Computed values

Within DFT (r2SCAN), near-interface V_O, SiO2 on the polar faces of GaN (3.0 Å into the amorphous SiO2 from interface 1, the Ga face, (0001), of GaN against SiO2, total charge 0, reaction: among the atoms of Si-Si + HF, a step that breaks Ga-F, Si-Si and O-H and forms Ga-H, Si-F and Si-F) (remark: one path at one site in one model; a more direct path may be much lower; more than one step, with one saddle converged; not checked against measurements) is found to have a forward barrier height of 1.32 eV and a backward barrier of 2.52 eV.